At the r2SCAN ΔSCF level, an In atom (neighbours O at 2.04, 2.16, 2.16 and 2.24 Å; H at 1.82 Å; nearest metal In at 3.04 Å; 1.66 Å from the defect) at an O vacancy holding one H (charge +1; as H on metal; the missing O was bonded to 2 In and 1 Zn; nearest metals In at 1.7 Å, In at 2.4 Å, Ga at 3.1 Å, Zn at 3.3 Å and In at 3.6 Å) in InGaZnO4 (amorphous, low density, 4.75 g/cm³) (remark: not checked against measurements; a learned potential made the glass; without the cell's charged background, about 0.2 eV higher per unit of positive charge) shows a XPS chemical shift ΔEb of the In 3d level relative to its mean in the defect-free film of 0.16 eV.